crystal & space group & method & remark & result \\
\hline
ordered AlP₀.₈Sb₀.₂ & #160 & PET-OMat-S (machine-learned potential) & - & elastic tensor component C44 36.96 GPa; isotropic Poisson ratio (VRH) 0.265; calculated Vickers hardness (empirical relation) 6.068 GPa; longitudinal wave speed c_L in a polycrystal 6.683 km s⁻¹; shear sound speed (polycrystalline) 3.779 km s⁻¹; Debye temperature derived from elastic moduli 443.5 K \\
ZnHg₂MgTe₄ & #160 & PET-OMAD-S (machine-learned potential) & - & elastic tensor component C44 10.17 GPa; isotropic Poisson ratio (VRH) 0.364; longitudinal wave speed c_L in a polycrystal 2.989 km s⁻¹; shear sound speed (polycrystalline) 1.380 km s⁻¹; Debye temperature derived from elastic moduli 144.9 K \\
Al₅N₃P₂ & #160 & PET-MAD-S 1.6 (machine-learned potential) & - & elastic tensor component C44 57.75 GPa; isotropic Poisson ratio (VRH) 0.289; calculated Vickers hardness (empirical relation) 10.05 GPa; longitudinal wave speed c_L in a polycrystal 8.833 km s⁻¹; shear sound speed (polycrystalline) 4.815 km s⁻¹; Debye temperature derived from elastic moduli 666.2 K \\
InCuPtMg & #216 & PBEsol+SOC & - & elastic tensor component C44 72.40 GPa; isotropic Poisson ratio (VRH) 0.391 \\
Ga₃BaSi & #107 & PET-MAD-S 1.6 (machine-learned potential) & - & elastic tensor component C44 42.82 GPa; isotropic Poisson ratio (VRH) 0.281; longitudinal wave speed c_L in a polycrystal 3.937 km s⁻¹; shear sound speed (polycrystalline) 2.171 km s⁻¹; Debye temperature derived from elastic moduli 257.9 K \\
Al₃WNb₂ & #166 & SevenNet-l3i5 (machine-learned potential) & - & elastic tensor component C44 74.98 GPa; isotropic Poisson ratio (VRH) 0.311; longitudinal wave speed c_L in a polycrystal 5.952 km s⁻¹; shear sound speed (polycrystalline) 3.117 km s⁻¹; Debye temperature derived from elastic moduli 408.6 K \\
Al₂AgNaS₄ & #82 & MACE-MPA-0+D3(BJ) (machine-learned potential) & - & elastic tensor component C44 22.91 GPa; isotropic Poisson ratio (VRH) 0.365; longitudinal wave speed c_L in a polycrystal 5.004 km s⁻¹; shear sound speed (polycrystalline) 2.304 km s⁻¹; Debye temperature derived from elastic moduli 278.1 K \\
NaSnAs & P63mc & PBEsol+D3(BJ) & - & elastic tensor component C44 19.66 GPa; isotropic Poisson ratio (VRH) 0.249 \\
HgBeS₂ & #115 & PET-MAD-S 1.6 (machine-learned potential) & - & elastic tensor component C44 41.90 GPa; isotropic Poisson ratio (VRH) 0.307; longitudinal wave speed c_L in a polycrystal 4.543 km s⁻¹; shear sound speed (polycrystalline) 2.399 km s⁻¹; Debye temperature derived from elastic moduli 296.6 K \\
IrPTe & P213 & PBEsol & - & elastic tensor component C44 89.25 GPa; isotropic Poisson ratio (VRH) 0.245; longitudinal wave speed c_L in a polycrystal 5.470 km s⁻¹; shear sound speed (polycrystalline) 3.177 km s⁻¹; Debye temperature derived from elastic moduli 398.8 K \\
GdSc3In2N6 & P3m1 & PET-OMat-S (machine-learned potential) & - & elastic tensor component C44 95.61 GPa; isotropic Poisson ratio (VRH) 0.241; longitudinal wave speed c_L in a polycrystal 6.907 km s⁻¹; shear sound speed (polycrystalline) 4.037 km s⁻¹; Debye temperature derived from elastic moduli 572.0 K \\
Cd5S2Se2Te & R3m & PET-OMat-S+D3(BJ) (machine-learned potential) & - & elastic tensor component C44 11.03 GPa; isotropic Poisson ratio (VRH) 0.375; longitudinal wave speed c_L in a polycrystal 3.579 km s⁻¹; shear sound speed (polycrystalline) 1.602 km s⁻¹; Debye temperature derived from elastic moduli 176.5 K \\
GaAg₂CaGe & #107 & MACE-MPA-0 (machine-learned potential) & - & elastic tensor component C44 22.54 GPa; isotropic Poisson ratio (VRH) 0.342; longitudinal wave speed c_L in a polycrystal 3.596 km s⁻¹; shear sound speed (polycrystalline) 1.764 km s⁻¹; Debye temperature derived from elastic moduli 213.3 K \\
AlCuIrZr & #216 & PBEsol & - & elastic tensor component C44 45.20 GPa; isotropic Poisson ratio (VRH) 0.411; longitudinal wave speed c_L in a polycrystal 4.723 km s⁻¹; shear sound speed (polycrystalline) 1.840 km s⁻¹; Debye temperature derived from elastic moduli 250.1 K \\
CuAuCaGe₂ & #119 & PET-OMat-S (machine-learned potential) & - & elastic tensor component C44 24.11 GPa; isotropic Poisson ratio (VRH) 0.358; longitudinal wave speed c_L in a polycrystal 3.672 km s⁻¹; shear sound speed (polycrystalline) 1.725 km s⁻¹; Debye temperature derived from elastic moduli 214.9 K \\
SnNiNb & #216 & PBEsol & - & elastic tensor component C44 65.21 GPa; directionally averaged bare plasma frequency 3.576 eV; orientationally averaged ρλ figure of merit 10.37 10⁻¹⁶ Ω m²; isotropic Poisson ratio (VRH) 0.307; longitudinal wave speed c_L in a polycrystal 5.423 km s⁻¹; shear sound speed (polycrystalline) 2.861 km s⁻¹ \\
Ga₃Y₆Zn₂Si & #107 & SevenNet-l3i5 (machine-learned potential) & - & elastic tensor component C44 27.45 GPa; isotropic Poisson ratio (VRH) 0.375; longitudinal wave speed c_L in a polycrystal 4.015 km s⁻¹; shear sound speed (polycrystalline) 1.795 km s⁻¹; Debye temperature derived from elastic moduli 213.0 K \\
GaVO₄ (gallium orthovanadate) & #227 & PET-MAD-S 1.6 (machine-learned potential) & - & elastic tensor component C44 100.4 GPa; isotropic Poisson ratio (VRH) 0.373 \\
PtV₄ & #166 & PET-MAD-S 1.6 (machine-learned potential) & - & elastic tensor component C44 75.45 GPa; isotropic Poisson ratio (VRH) 0.344; longitudinal wave speed c_L in a polycrystal 5.338 km s⁻¹; shear sound speed (polycrystalline) 2.605 km s⁻¹; Debye temperature derived from elastic moduli 365.9 K \\
KRb₂Cl₃ & #164 & PET-MAD-S 1.6 (machine-learned potential) & - & elastic tensor component C44 14.77 GPa; isotropic Poisson ratio (VRH) 0.249; longitudinal wave speed c_L in a polycrystal 3.457 km s⁻¹; shear sound speed (polycrystalline) 1.997 km s⁻¹; Debye temperature derived from elastic moduli 203.0 K \\
MnCaAs & #129 & r2SCAN+D3(BJ) & doubtful & elastic tensor component C44 44.44 GPa; isotropic Poisson ratio (VRH) 0.201 \\
Ba3Mg3AsP2H3 & R3 & MACE-MPA-0 (machine-learned potential) & - & elastic tensor component C44 36.62 GPa; isotropic Poisson ratio (VRH) 0.241; longitudinal wave speed c_L in a polycrystal 4.657 km s⁻¹; shear sound speed (polycrystalline) 2.719 km s⁻¹; Debye temperature derived from elastic moduli 322.2 K \\
InCuCaBa & #160 & PET-OMat-S (machine-learned potential) & - & elastic tensor component C44 8.46 GPa; isotropic Poisson ratio (VRH) 0.319; longitudinal wave speed c_L in a polycrystal 2.623 km s⁻¹; shear sound speed (polycrystalline) 1.353 km s⁻¹; Debye temperature derived from elastic moduli 137.4 K \\
SrCuGaN & P4/nmm & PBEsol & - & elastic tensor component C44 32.58 GPa; isotropic Poisson ratio (VRH) 0.313; longitudinal wave speed c_L in a polycrystal 4.779 km s⁻¹; shear sound speed (polycrystalline) 2.493 km s⁻¹; Debye temperature derived from elastic moduli 324.6 K \\
Zn2BiS & R-3m & SevenNet-l3i5 (machine-learned potential) & - & elastic tensor component C44 5.91 GPa; isotropic Poisson ratio (VRH) 0.416; longitudinal wave speed c_L in a polycrystal 3.040 km s⁻¹; shear sound speed (polycrystalline) 1.151 km s⁻¹; Debye temperature derived from elastic moduli 140.5 K \\
Sn₃Ag₂Ca & #191 & MACE-MPA-0 (machine-learned potential) & - & elastic tensor component C44 3.67 GPa; isotropic Poisson ratio (VRH) 0.412; longitudinal wave speed c_L in a polycrystal 2.923 km s⁻¹; shear sound speed (polycrystalline) 1.131 km s⁻¹; Debye temperature derived from elastic moduli 128.1 K \\
GaLa₂Si₂ & #127 & PBEsol & - & elastic tensor component C44 71.30 GPa; isotropic Poisson ratio (VRH) 0.241; longitudinal wave speed c_L in a polycrystal 4.528 km s⁻¹; shear sound speed (polycrystalline) 2.646 km s⁻¹; Debye temperature derived from elastic moduli 306.8 K \\
CuNi₂Co & #166 & EAM (force field) & - & elastic tensor component C44 64.12 GPa; isotropic Poisson ratio (VRH) 0.299; longitudinal wave speed c_L in a polycrystal 5.402 km s⁻¹; shear sound speed (polycrystalline) 2.892 km s⁻¹; Debye temperature derived from elastic moduli 430.1 K \\
Ta₃WZr₂ & #166 & EAM (force field) & doubtful: it relaxed to a cell whose proportions differ from the given one's by over 8% & elastic tensor component C44 48.75 GPa; isotropic Poisson ratio (VRH) 0.336; longitudinal wave speed c_L in a polycrystal 4.298 km s⁻¹; shear sound speed (polycrystalline) 2.138 km s⁻¹; Debye temperature derived from elastic moduli 263.9 K \\
Ga6PAs2Sb3 & P3m1 & PBEsol & - & elastic tensor component C44 32.06 GPa; isotropic Poisson ratio (VRH) 0.256; calculated Vickers hardness (empirical relation) 5.249 GPa; longitudinal wave speed c_L in a polycrystal 4.470 km s⁻¹; shear sound speed (polycrystalline) 2.558 km s⁻¹; Debye temperature derived from elastic moduli 288.9 K \\
BeHg2Te3 & P3m1 & PET-MAD-S 1.6 (machine-learned potential) & - & elastic tensor component C44 16.02 GPa; isotropic Poisson ratio (VRH) 0.330; longitudinal wave speed c_L in a polycrystal 3.025 km s⁻¹; shear sound speed (polycrystalline) 1.524 km s⁻¹; Debye temperature derived from elastic moduli 161.8 K \\
Zn₃BeS₄ & #215 & PBEsol & - & elastic tensor component C44 54.21 GPa; isotropic Poisson ratio (VRH) 0.293; longitudinal wave speed c_L in a polycrystal 5.942 km s⁻¹; shear sound speed (polycrystalline) 3.214 km s⁻¹; Debye temperature derived from elastic moduli 408.9 K \\